We ran SCAN on iron diantimonide [I4/mcm] and found that its magnetic moment per atom is 0.87 Bohr magnetons per atom.
When platinum manganese [Pmma] is calculated with AM05, the magnetic moment per atom is 0.00 Bohr magnetons per atom.
When Nd2Ni2GeSi [P-6m2] is calculated with MGGAC, the magnetic moment per atom is 0.90 Bohr magnetons per atom.
We ran PBEsol on NiTaP [P6₃/mmc] (on the lattice of HfNiP) and found that its magnetic moment per atom is 0.00 Bohr magnetons per atom.